Compound  Space group  Method  Result
Cs$_{3}$Au$_{3}$Sb$_{2}$  R$\bar{3}$m  GGA-PBE  volumetric mass density 6.52 g/cm³; energy above the convex hull of competing phases -99 meV atom⁻¹; cohesive energy 2.58 eV/atom
BeP$_{2}$O$_{6}$  P4$_{3}$2$_{1}$2  r²SCAN+rVV10  volumetric mass density 2.67 g/cm³; energy above the convex hull of competing phases 21 meV atom⁻¹; cohesive energy 5.64 eV/atom
NiIr$_{4}$  Immm  r²SCAN  volumetric mass density 20.27 g/cm³; energy above the convex hull of competing phases 19 meV atom⁻¹; cohesive energy 6.62 eV/atom; total DOS at the Fermi energy 1.06 per eV per atom
CaScMoO$_{4}$  Pnma  r²SCAN+U  volumetric mass density 4.90 g/cm³; energy above the convex hull of competing phases -8 meV atom⁻¹
K2CuMoF6  Fm-3m  r²SCAN  volumetric mass density 3.91 g/cm³; cohesive energy 4.15 eV/atom
CuMo$_{2}$Cl$_{7}$  P2$_{1}$/m  r²SCAN  volumetric mass density 3.18 g/cm³; energy above the convex hull of competing phases 26 meV atom⁻¹; cohesive energy 3.49 eV/atom
Co2O2(OH)2·H2O  P1  r²SCAN+rVV10  volumetric mass density 4.27 g/cm³; energy above the convex hull of competing phases 28 meV atom⁻¹; cohesive energy 4.25 eV/atom
Na$_{2}$FeO$_{3}$  Cmc2$_{1}$  r²SCAN+U  volumetric mass density 3.02 g/cm³
In$_{3}$Ta$_{5}$O$_{17}$  P$\bar{1}$  r²SCAN  volumetric mass density 8.35 g/cm³; energy above the convex hull of competing phases 12 meV atom⁻¹; cohesive energy 6.56 eV/atom
Cs$_{4}$Fe$_{2}$O$_{5}$  C2  r²SCAN+rVV10  volumetric mass density 5.03 g/cm³; cohesive energy 4.14 eV/atom
Ni$_{2}$SbTe$_{2}$  P6$_{3}$/mmc  r²SCAN  volumetric mass density 7.55 g/cm³; energy above the convex hull of competing phases -36 meV atom⁻¹; cohesive energy 3.55 eV/atom; total DOS at the Fermi energy 0.44 per eV per atom
WC-type ZrTe  -  r²SCAN  volumetric mass density 7.49 g/cm³; cohesive energy 5.02 eV/atom; total DOS at the Fermi energy 0.124 per eV per atom